[DFT (r2SCAN)] PtTa4 in I4/m: formation energy = -0.30 eV atom⁻¹
[DFT (r2SCAN)] half-Heusler MgPtSb, -1% biaxial strain in the (110) plane: density = 9.190 g/cm³, average nearest-neighbor distance = 2.706 angstrom, shortest center-to-vertex distance in the Sb coordination polyhedron = 2.708 angstrom, maximum first-shell bond length around antimony = 2.723 angstrom, out-of-plane strain normal to (110) = 0.938 %
[DFT (PBEsol)] Ta2Ti3Ir in R-3m: near-Fermi-level density of states (DOS, window half-width ≈ 0.4 eV) = 0.825 states/eV per atom
[DFT (r2SCAN)] ordered In0.25Al0.75As0.25Sb0.75 in P3m1 (remark: without LO-TO splitting): maximum zone-center phonon frequency (no LO-TO splitting) = 350 1/cm
[DFT (r2SCAN)] FKO2Se in P21/m: formation energy = -1.65 eV atom⁻¹
[DFT (r2SCAN)] Ge2LaTiZn in I-4m2: cell volume per atom = 20.3 Å3/atom
[SOGGA] AuPtRuV in Pmmm, +1.5% biaxial strain in the (100) plane: computed bandgap energy = 0.00 eV
[CHGNet 0.3.0 (machine-learned potential)] CGaNb2 MAX phase, +1.6% biaxial strain in the (10-10) plane: energy relative to the unstrained structure = 2.166 meV atom⁻¹, average in-plane normal stress (+ tensile, − compressive) = 1.527 GPa